First-principles data

With PBEsol + Landauer transport, we obtain for the bcc Mo(110) / 3 atomic planes of O-terminated monoclinic MoO2(010) / bcc Mo(110) junction (bottom-up layer order, 12:3:12 surface meshes in the common cell, largest strain 2.8%, in-plane misorientation of close-packed rows 12° between layers 1 and 2 and 12° between layers 2 and 3) (remark: the same calculation in r2SCAN missed its lab check on sharp joins of pure metals; an idealized interface; a layer is distorted or partly rebuilt; a lower structure may exist) an areal resistance of 1.11 fΩ m², an average probability of electron reflection of 57.5 % and a Landauer conductance per unit cross-sectional area of 0.5169 ×10¹⁵ S/m².
With TASK, we obtain for interstitial hydrogen near the SiO₂/Si(110) heterointerface (0.1 Å into Si from interface 2, 2 Si bonds at q = +1, 1 Si bonds at q = -1) (remark: one site in one model; its depth differs with its charge; the same calculation in HSE06 missed its lab check) an effective correlation energy U_eff at charge state 0 of -0.38 eV.
Calculations on the gas-phase reaction Al(C2H5)2(acac) → Al(CH3C(O)CHC(CH2)O)(C2H5) + C2H6 (acac: acetylacetonate) with transition-state theory on PBE0-D3(BJ) with Lindemann falloff (remark: the same calculation in ωB97M-V missed its lab check on main-group rates) yield a log10(k/s⁻¹) at 300 °C and 100 Pa N₂ of -7.1.
With DLPNO-CCSD(T)/CBS//B3LYP-D4 plus ωB97M-V/SMD solvation with no outer waters and a literature proton hydration energy, we obtain for the reaction [Zn(C₆H₅O₂)(H₂O)₄]⁺(aq) ⇌ [Zn(C₆H₄O₂)(H₂O)₄](aq) + H⁺(aq) (ligand, in any protonation state: catecholate) (remark: the same calculation in ωB97M-V/SMD missed its lab check; the method's mean absolute error on like measurements is 4.4 log units) a pK_a at 25 °C of 7.6.
With HSE06 on r2SCAN+rVV10 geometries, we obtain for wurtzite AlN alloyed with Lu at 25% of the cation sites (zero pressure, single Al₃₆Lu₁₂N₄₈ SQS realization, lowest switching path found with all atoms free to move independently, 48 f.u.) a calculated band gap E_g (at the transition state) of 4.16 eV.
With RPBE//rev-vdW-DF2, we obtain for the reaction Ta(CH3C(CH2)(CH3)N)(N(CH3)2)3* → Ta(N(CH3)2)3* + CH3C(CH2)(CH3)N* on Si-terminated TaSi2(10-12) (remark: this method puts whole depositions too far uphill) a reaction energy at infinite separation of the adsorbed species of -1.37 eV.
Calculations on the reaction [C5H14NSi]* + HfCp(OMe)3 → OMe* + [C5H14NSi]Hf(C5H5)(OMe)2* (HfCp(OMe)3 = (cyclopentadienyl)trimethoxohafnium) at a full inhibitor layer of (dimethylamino)trimethylsilane (bound by SiMe3(NMe2) → SiC5H14N* + ½ H2; 1.9 per nm²) on bare Ru(0001) slab (1.57 nm² supercell, gas pressure 10 Pa) with transition-state theory on rev-vdW-DF2//r2SCAN+rVV10 (remark: not checked against measurements; an unconfirmed saddle; with estimated vibrations) yield a log10(k/s⁻¹) from the adsorbed state at 250 °C of -9.0.
Calculations on a two-atom system of uncharged F and Cs in free space (best candidate found for the electronic ground state) with scalar-relativistic r2SCAN yield an ε_HOMO(R = 1.1 Å) of -3.45 eV, an ε_HOMO(R = 1.2 Å) of -3.56 eV, an ε_HOMO(R = 1.3 Å) of -3.69 eV, an ε_HOMO(R = 1.4 Å) of -3.90 eV, an ε_HOMO(R = 1.5 Å) of -4.20 eV and an ε_HOMO(R = 1.6 Å) of -4.58 eV.
Calculations on the aqueous-phase peroxyacetic acid oxidation of the Si-H bond in a SiH(GeH₃)F-H cluster representing SiGe (explicit solvation by 3 extra waters, 1 molar etchant, oxidation in more than one elementary step) with ωB97M-V/SMD//B3LYP-D4 (remark: this method missed its lab check) yield an electronic energy ΔE of the prereaction complex referenced to the free reactants of -32.7 kJ mol⁻¹, a relative electronic energy of TS1 (Si–O formation and H transfer, separated reactants set to zero) of -14.6 kJ mol⁻¹, a relative electronic energy of the adduct intermediate (separated reactants set to zero) of -15.3 kJ mol⁻¹, an electronic energy of the second transition state relative to the separated reactants (H-O forms, Si-H breaks, O-O breaks and H transfer) of 41.8 kJ/mol and a relative electronic energy of the product complex (separated reactants set to zero) of -485.9 kJ mol⁻¹.
With LAK on r2SCAN geometries, we obtain for an O atom (bonded to 2 In and 2 Ga; 3.77 Å from the defect) at interstitial H (charge -1; as H on metal; nearest metals Zn at 1.6 Å, Ga at 1.9 Å, Zn at 2.3 Å, Ga at 2.8 Å and Ga at 3.0 Å) in amorphous indium gallium zinc oxide with an atomic ratio of In:Ga:Zn = 2:3:1 (remark: such values missed their lab check; a learned potential made the glass; usually not the lowest form at this charge) a nuclear quadrupole coupling constant C_Q of ¹⁷O of -2.37 MHz.
With PBE0-D3(BJ)//ωB97X-D3(BJ), we obtain for the gas-phase dissociative ionization e⁻ + AsH2Cl → AsHCl + H⁺ + 2 e⁻ (remark: not checked against measurements) a thermochemical onset at 0 K of 16.48 eV.
Calculations on a silver-for-gallium substitution in monoclinic gallium oxide (on Ga bonded to 6 O at 2.00 Å on average, magnetization 1 μB per cell at charge -1 and 0 μB per cell at charge -2) with r2SCAN meta-GGA (remark: the host also self-traps holes; such values missed their lab check) yield a PL FWHM (0 K, hole capture, initial charge -2) of 0.46 eV.
With transition-state theory on ωB97M-V//r2SCAN+rVV10, we obtain for the etch step (*O)3Si(OH) + HF(g) + HF(g) → (*O)3SiF + HF(g) + H2O(g) (HF replacing OH, with a second HF as the proton's relay) on silanol-terminated alpha-cristobalite SiO₂ (101) surface, 4.9 OH nm⁻², all single silanols (periodic surface cell, 1.63 nm² in area) (remark: r2SCAN+rVV10 missed its lab check on barriers; the products lie above the transition state) a log10 of the rate constant (s⁻¹) from the adsorbed state at 25 °C of -1.8, a log10 of the rate constant (s⁻¹) from the adsorbed state at 250 °C of 3.9 and a log10 of the rate constant (s⁻¹) from the adsorbed state at 600 °C of 6.8.
Calculations on the reaction MoO2Cl2 → MoO2Cl* + Cl* at a full inhibitor layer of methanethiol (bound by MeSH → CH3S* + ½ H2; 7.8 per nm²), less one molecule per cell, on bare Mo(110) slab (1.54 nm² supercell, gas pressure 10 Pa) with transition-state theory on rev-vdW-DF2//r2SCAN+rVV10 (remark: not checked against measurements; a product has no bond to the surface, and might desorb; its electronic state is in doubt; the product can fall back, so it assumes a further step that takes 1 s; with estimated vibrations) yield a log10 of net reaction events per site per second at 250 °C, disregarding competing reactions of -16.4, a log10 of net reaction events per site per second at 400 °C, disregarding competing reactions of -12.7 and a log10 of net reaction events per site per second at 550 °C, disregarding competing reactions of -12.1.
Calculations on an In atom (bonded to 5 O; 2.74 Å from the defect) at interstitial H (charge +1; as a hydroxyl; nearest metals In at 2.5 Å, Ga at 2.6 Å, In at 2.7 Å, In at 2.7 Å and In at 2.8 Å) in amorphous indium gallium zinc oxide with an atomic ratio of In:Ga:Zn = 3:1:1 with HSE06 on r2SCAN geometries (remark: such values missed their lab check, which had only other elements; a learned potential made the glass) yield a ¹¹⁵In nuclear quadrupole coupling constant (C_Q) of 187 MHz.
Calculations on the gas-phase reaction ZnMe(SiH3) → ZnMe + SiH3 with a collision-limit estimate on ωB97M-V//PBE0-D3(BJ) (remark: not checked against measurements) yield an upper limit of log10 k∞ (k∞ in s⁻¹) at 200 °C of -15.0, an upper limit of log10 k∞ (k∞ in s⁻¹) at 300 °C of -9.4 and an upper limit of log10 k∞ (k∞ in s⁻¹) at 400 °C of -5.4.